DFT results

SmBr3 in Cmcm, no spin
functional: r2SCAN+rVV10
remark: 4f levels left out
computed bandgap energy: 3.02 eV

Ba2La2O5 in Pnma, orthorhombic
functional: HSE06
computed lowest direct bandgap: 3.92 eV

NbS4Se2Ta2 in Cm, monoclinic
functional: r2SCAN+D4
K_0: 45 GPa

beta-CdIn2Se4 in I-4, tetragonal
functional: HSE06
hole Fermi surface complexity factor (HSE06): 0.8
minimum effective mass of holes over all directions at the HSE06 level: 0.65 m₀
maximum effective mass of holes over all directions with the HSE06 hybrid functional: 0.91 m₀
smallest HSE06 direct gap between the top two valence bands near the band edge: 0.07 eV
assured valence-band Fermi surface complexity factor N_v*K* from HSE06: 0.8
assured m*_DOS,h (HSE06): 0.61 m₀

Fe5Sn(11-1) slab in C2/m, monoclinic
functional: r²SCAN
work function φ: 3.85 eV

Ca3Cu6Sn5 in Immm
functional: r2SCAN+rVV10
net spin moment: 0.00 Bohr magnetons per atom

AlGeTe in R-3m, rhombohedral
functional: r2SCAN+D4
E_exfol: 12.1 meV/Å^2
exfoliation energy E_exf (dispersion term omitted): 3 meV/Å^2

ζ′-Ag2Ga
functional: r²SCAN
ΔE_f: -0.01 eV/atom